formula	space group	system	theory	remark	ΔEf [eV]
TiNb5C3	R3	neutral Nb vacancy (site 3 of 3), 36-atom cell, from the pure elements	r2SCAN	-	5.1
tetragonal Al7GaLa2	#115	neutral Ga on the La site (GaLa), relative to the pure elements, supercell of 30 atoms	PET-MAD-S 1.6 (machine-learned potential)	-	3.8
tetragonal Al2CuSe4	#111	neutral Se vacancy (VSe), relative to the pure elements, supercell of 28 atoms	PET-OMat-S (machine-learned potential)	-	1.5
triclinic K2B2Se7	#2	neutral K vacancy (VK), relative to the pure elements, supercell of 44 atoms	r2SCAN	-	3.6
monoclinic Hg3Tl2Se4	#15	neutral Hg on the Tl site (HgTl), relative to the pure elements, supercell of 36 atoms	HSE06	doubtful: it includes the strain energy of another functional's geometry	1.4
hexagonal Sn2FeZr6	#189	neutral Sn interstitial (Sn_i), relative to the pure elements, supercell of 27 atoms	r2SCAN-L	doubtful: it includes the strain energy of another functional's geometry	2.2
cubic Pd2ScY	#225	neutral Pd on the Y site (PdY), relative to the pure elements, supercell of 32 atoms	HSE06	doubtful: it includes the strain energy of another functional's geometry	0.6
monoclinic Al8N7P	#8	neutral N vacancy (VN) (site 1 of 7), relative to the pure elements, supercell of 32 atoms	HSE06	doubtful: it includes the strain energy of another functional's geometry	5.6
tetragonal Cu4La3P4O2	#139	neutral P on the Cu site (PCu), relative to the pure elements, supercell of 26 atoms	r2SCAN+D3(BJ)-ATM	-	1.9
Hf3TiN4	Cmmm	neutral N vacancy (next to 4 Hf and 2 Ti), 32-atom cell, from the pure elements	PET-OMat-S (machine-learned potential)	-	3.2
hexagonal Ni6LaSi4	#187	neutral H interstitial (H_i), relative to the pure elements, supercell of 33 atoms	r2SCAN+rVV10	-	0.5
tetragonal Nb3Ta5C8	#123	neutral C vacancy (VC) (site 4 of 4), relative to the pure elements, supercell of 32 atoms	PBEsol	doubtful	0.6
tetragonal Mo2Ta3	#139	neutral H interstitial (H_i), 25-atom simulation cell, Mo-rich chemical potentials	PET-OMat-S (machine-learned potential)	-	-0.3
orthorhombic Cd8S7Se	#25	neutral Cd interstitial (Cd_i), relative to the pure elements, supercell of 32 atoms	vdW-DF-cx	doubtful: it includes the strain energy of another functional's geometry	2.4
tetragonal PdPt6Mo	#123	neutral Mo vacancy (VMo), relative to the pure elements, supercell of 32 atoms	r2SCAN+SOC	doubtful: it includes the strain energy of another functional's geometry	1.5
trigonal Zr2O	#162	neutral H interstitial (H_i), 27-atom simulation cell, Zr-rich chemical potentials	PET-OMat-S (machine-learned potential)	-	-0.5
monoclinic Al2GaAs3	#6	neutral As vacancy (VAs) (site 1 of 6), relative to the pure elements, supercell of 24 atoms	optB88-vdW	doubtful: it includes the strain energy of another functional's geometry	3.0
tetragonal BiGaNi5	#123	neutral Ni on the Ga site (NiGa), relative to the pure elements, supercell of 28 atoms	SOGGA	-	1.8
triclinic Al4Ni3Ru3Nb2	#1	neutral Al vacancy (VAl) (next to 5 Al, 1 Nb, 4 Ni and 4 Ru), relative to the pure elements, supercell of 36 atoms	MACE-MPA-0 (machine-learned potential)	-	2.7
tetragonal Ge3Si2C	#119	neutral Ge vacancy (VGe) (next to 4 Si), relative to the pure elements, supercell of 54 atoms	SCAN	doubtful: it includes the strain energy of another functional's geometry	2.0
monoclinic ZrSnK2Se4	#10	neutral Se interstitial (Se_i), relative to the pure elements, supercell of 32 atoms	HSE06	doubtful: it includes the strain energy of another functional's geometry	1.0
antifluorite Mg2Ge	Fm-3m	neutral Mg-on-Ge antisite, 24-atom cell, Ge-rich	LDA	-	3.3
RuCuO4	Pnc2	neutral Cu-on-Ru antisite, 24-atom cell, from the pure elements	TM	doubtful: it includes the strain energy of another functional's geometry	3.2
Ba2RhIr3Sn4	P-4m2	neutral Ba vacancy, 30-atom cell, from the pure elements	LDA	doubtful: it includes the strain energy of another functional's geometry	4.5
tetragonal Al2GaFe5	#139	neutral Ga vacancy (VGa), relative to the pure elements, supercell of 32 atoms	BEEF-vdW	doubtful: it includes the strain energy of another functional's geometry	1.9
triclinic sodium orthotitanate	#2	neutral H interstitial (H_i), relative to the pure elements, supercell of 36 atoms	rVV10	doubtful: it includes the strain energy of another functional's geometry	1.7
orthorhombic Al4CuRu3	#47	neutral Al on the Ru site (AlRu) (8-fold site), relative to the pure elements, supercell of 32 atoms	r2SCAN	-	1.3
orthorhombic Al3In5As8	#16	neutral Al on the In site (AlIn) (site 4 of 4), relative to the pure elements, supercell of 32 atoms	PET-MAD-S 1.6 (machine-learned potential)	-	-0.4
CaY6Se8	Fm-3m	neutral Se vacancy (6-fold site), 60-atom cell, from the pure elements	MS0	doubtful: it includes the strain energy of another functional's geometry	3.7
AgCo2GaF8	Cmmm	neutral H interstitial, 24-atom cell, from the pure elements	r2SCAN	not the ground state	0.6
monoclinic In2NP	#8	neutral In vacancy (VIn) (site 5 of 6), relative to the pure elements, supercell of 36 atoms	PBEsol	doubtful	4.8
tetragonal Ta3Zr2C5	#139	neutral Ta vacancy (VTa) (site 1 of 2), relative to the pure elements, supercell of 50 atoms	BEEF-vdW	doubtful: it includes the strain energy of another functional's geometry	4.7